Computed values

At the optB88-vdW level, CsCl-type CdAg shows a bulk modulus of 73 GPa.